Computed values

* BP (F-43m), cleavage on the (100) plane, complementary P- and B-terminated surfaces, initial interplanar distance 1.13 Å at the cleavage plane: r2SCAN+rVV10 on r2SCAN geometries (remark: not checked against measurements; may depend on the slab's thickness) work of cleavage into two relaxed (1×1) surfaces 7.79 J m⁻², ideal work of separation W<sub>sep</sub> to create two unrelaxed surfaces 8.20 J m⁻²
* Cu (Fm-3m), cleavage through a sheet of Ag on Cu sites in the (111) plane, Ag areal density 6.03 nm⁻², i.e. 1 per 3 in-plane primitive cells, uncharged cell, interlayer spacing 2.06 Å at the cut: PBEsol on rescaled r2SCAN geometries (remark: not checked against measurements) relaxed work of separation W<sub>sep</sub> (both surfaces combined) 2.80 J m⁻²
* MoP (P-6m2), cleavage on the (11-20) plane, WC-type, cleaved between atomic planes spaced 1.62 Å apart, both surfaces Mo/P-terminated: DFT-r2SCAN (remark: not checked against measurements; r2SCAN probably overstates the clean faces' magnetism; may depend on the slab's thickness) work of cleavage into two relaxed (1×1) surfaces 5.11 J m⁻²